DFT results

ordered Hf$_{0.75}$Ti$_{0.25}$O$_{2}$ (space group I$\bar{4}$2m) by PBE0 → calculated largest E$_{g}$ near the Fermi energy 5.859 eV, calculated gap between the highest occupied and lowest unoccupied levels 5.859 eV